First-principles data

* shorted FeCAP made of (001)-oriented Pca21 Hf0.5Zr0.5O2 and Pd(110) electrodes, 8 cation planes thick, ordered alloy, fcc Pd strained to fit the film, abrupt single-domain model, polarization counted from cubic fluorite, polarized from bottom to top, with one O moved from the film's outermost layer into the electrode at the top interface, one per 79 Å², neutral cell: PBEsol on r2SCAN+rVV10 geometries (remark: the same calculation in r2SCAN+rVV10 missed its lab check; an electrode reconstructed; the defect may be spread over several sites) energy to transfer that O atom into the electrode 3.46 eV
* amorphous In-Ga-Zn oxide (In:Ga:Zn = 1:3:6), Ga atom (neighbours O at 1.81, 1.90 and 1.90 Å; nearest metal Ga at 2.93 Å; 2.23 Å from the defect) with the most spin in its sphere at an O vacancy holding one H (charge 0; as H on metal; the missing O was bonded to 1 Ga and 3 Zn; nearest metals Zn at 1.8 Å, Zn at 2.0 Å, Ga at 2.2 Å, Zn at 2.5 Å and Zn at 3.2 Å): LAK on r2SCAN geometries (remark: not checked against measurements; a learned potential made the glass; the isotropic part lacks core polarization; this form is never the stable one in HSE06) isotropic hyperfine coupling a_iso of gallium-69 2330 MHz, smallest-magnitude principal component of the ⁶⁹Ga HFC tensor 2263 MHz, intermediate-magnitude principal component of the gallium-69 hyperfine interaction 2265 MHz, principal value of A(⁶⁹Ga) with the largest magnitude 2462 MHz
* Ti(OiPr)4 adsorbed on hydroxylated rutile SnO2(110), with 4.7 terminal OH and 4.7 bridging OH per nm², coverage 0.58 per nm², intact: r2SCAN+rVV10 (remark: at best metastable, as a reacted form is lower in r2SCAN+rVV10) Bader charge on the adsorbate (net, positive for electron loss) 0.06 e, VL shift upon adsorption -0.56 eV
* amorphous In-Ga oxide (In:Ga = 2:1), Ga atom (bonded to 4 O; 3.78 Å from the defect) at an O vacancy with one H 2.6 Å away (charge -1; as H on metal; the missing O was bonded to 3 In and 1 Ga; the metals nearest to the vacant site are In at 1.7 Å, Ga at 2.2 Å, In at 2.2 Å, Ga at 2.5 Å and Ga at 3.5 Å): r²SCAN (remark: such values missed their lab check; a learned potential made the glass; metals trap two of the electrons, and in HSE06 such forms are almost never as stable as charge +1) NQCC C_Q for Ga-71 17.5 MHz, electric field gradient asymmetry parameter 0.55
* Sn replacing Ga, plus added H, near the interface of an amorphous HfO2 layer on amorphous InGa3Zn2O8, in the amorphous InGa3Zn2O8, 1.2 Å away from interface 1: HISS (remark: one site in one model; includes a wider rearrangement of the stack; its depth differs with its charge; not checked against measurements) binding energy with respect to atomic H (positive = exothermic binding), q = 0 → 0 3.29 eV
* cubic zinc-blende Zn0.67Mg0.33O with Al substituted on 12.5% of the cation sites and 6.25% of the cation sites left vacant for charge compensation, relaxed lattice parameters and positions (zero stress), one Zn23Mg16Al6O48 SQS, no configurational averaging: r²SCAN (remark: not checked against measurements) relative energy with respect to the wurtzite phase 46.9 meV per formula unit
* Ti(CH3CH(CH3)O)4 adsorbed on Si-terminated C54-TiSi2(111): RPBE//rev-vdW-DF2 (remark: the same calculation in rev-vdW-DF2 missed its lab check) surface binding energy of the adsorbate, Eb (negative if bound) 0.31 eV
* atomic H adsorbed on Al-terminated θ-CuAl2(001) precovered with 16.4 H per nm², 1.83 nm² cell: RPBE//rev-vdW-DF2 (remark: the same calculation in rev-vdW-DF2 missed its lab check on clean surfaces; the surface itself rearranges; may include a further rebuilding of the surface) formation energy E_f with respect to gaseous H2 0.08 eV